HSE06 ΔSCF on r2SCAN+rVV10 geometries gives a Si atom (in C4H12NO3Si; bonded to O, N and C, and to O of the surface) of the adsorbed product of the step O-SiMe2(NMe2)* + O3 → O-SiMe(NMe2)(OOOMe)* (earlier: SiMe2(NMe2)2 binds at O-H and loses NMe2 as HNMe2) on α-cristobalite SiO$_{2}$ (101) with silanol number α$_{OH}$ = 4.9 nm⁻² (single silanols) (coverage 0.61 × 10¹⁴ cm⁻²) (remark: its lab check passed, but had no case like this; the product may have lower forms) an E$_{B}$(Si 2p3/2) (adsorbate-free surface E$_{vac}$ = 0, calibrated to one experimental line) of 107.46 eV and a binding energy offset of the silicon 2p3/2 photoemission peak from the substrate's own peak of -1.23 eV.